Computed values

* non-crystalline HfO2 with 6.7 surface OH groups per square nanometer, reaction OH* + MeSH → SMe* + H2O (MeSH = methanethiol), 1.19 nm² supercell, gas pressure 10 Pa: transition-state theory on ωB97M-V//r2SCAN+rVV10 (remark: r2SCAN+rVV10 missed its lab check on sticking probabilities; an unconfirmed saddle; one patch of a glass that a learned potential made; the saddle may be that of another motion; with estimated vibrations) Arrhenius activation energy Ea with the adsorbed state as initial state, T = 250 °C 0.56 eV, log10 of the first-order rate constant for reaction of the adsorbed species, in s⁻¹, at 250 °C 8.1, log10 of the reaction probability per surface collision at 250 °C -2.5
* non-crystalline SiO2 with 4.1 surface OH groups per square nanometer, reaction O-H* + HfCp(NMe2)3 → O-Hf(C5H5)(NMe2)2* + HNMe2 (HfCp(NMe2)3 = (cyclopentadienyl)tris(dimethylamido)hafnium) at a full inhibitor layer of butanoic acid (bound by nPrCOOH + OH* → C4H7O2* + H2O; 3.4 per nm²), 1.45 nm² supercell, gas pressure 10 Pa: transition-state theory on r2SCAN+rVV10 (remark: not checked against measurements; from a constrained structure, not a true saddle; one patch of a glass that a learned potential made; the slab has a lower form; with estimated vibrations) Arrhenius activation energy Ea with the adsorbed state as initial state, T = 250 °C 1.17 eV, log₁₀ of the Arrhenius prefactor for the surface reaction starting from the adsorbed state, in s⁻¹, at 250 °C 10.2, log10 of the first-order rate constant for reaction of the adsorbed species, in s⁻¹, at 250 °C -1.0, log10 of the reaction probability per surface collision at 250 °C -13.1